Calculated properties

Crystal, Space group, Case, Method, Remark, Result
AlNiBN, "P4/nmm, no. 129", -, MACE-MPA-0 (machine-learned potential), without LO-TO splitting, highest optical phonon frequency at Γ 1259 cm-1
Hf2TiTaN4, "I-4m2, no. 119", -, GGA-PBEsol, -, calculated density 12.47 g/cm3; mean distance to the closest neighbouring atom 2.186 Å; length of lattice vector a 4.408 Å; cell parameter along the c axis 8.796 Å; average distance from the Ta site to its 6 nearest neighbors 2.201 Å
rock-salt tantalum monocarbide, "Fm-3m, no. 225", "under uniaxial strain of +3.6% in the [001] direction, other dimensions fixed", GGA-PBE, -, theoretical bandgap energy 0.0 eV
C15 HfW2, Fd-3m, -, PET-OMAD-S (machine-learned potential), -, arithmetic mean of the Voigt and Reuss shear moduli 81.19 GPa; Young's modulus E in the Hill approximation 216.3 GPa; single-crystal elastic constant C11 309.2 GPa; single-crystal elastic constant C12 167.2 GPa; single-crystal elastic constant C44 88.77 GPa; Poisson's ratio (Voigt–Reuss–Hill average) 0.332